Simulation summary

compound & symmetry & functional & formation energy [eV per atom] \\
\hline
Ta2Pt2GaAl & P-4m2 & HSE06 hybrid DFT & -0.8 \\
MgBe4S5 & P21 & r2SCAN meta-GGA & -1.3 \\